Within transition-state theory on r2SCAN+rVV10 (no better than guessing on published processes), the initial uptake of RuO4 with no inhibitor on bare TiN(100) surface relative to an amorphous Si₃N₄ surface with NH₂ and NH densities of 4.3 and 4.3 nm⁻² (under 10 Pa of precursor) (remark: this method missed its lab check on sticking probabilities; first steps on ideal surfaces, not a film's selectivity; one patch of a glass that a learned potential made; the limits are for a further step that takes 1 s or no time; the slab has a lower form; this approach missed its lab check on selectivity; uptake on TiN(100) may be too high) is found to have a lower limit of log10 of the uptake rate on TiN(100) over that on Si₃N₄ at 150 °C of 7.5, a lower limit of log10 of the uptake rate on TiN(100) over that on Si₃N₄ at 250 °C of 6.9, a lower limit of log10 of the uptake rate on TiN(100) over that on Si₃N₄ at 350 °C of 6.4, an upper-bound log10 uptake-rate ratio TiN(100)/Si₃N₄ at 150 °C of 10.4, an upper-bound log10 uptake-rate ratio TiN(100)/Si₃N₄ at 250 °C of 9.2 and an upper-bound log10 uptake-rate ratio TiN(100)/Si₃N₄ at 350 °C of 8.4.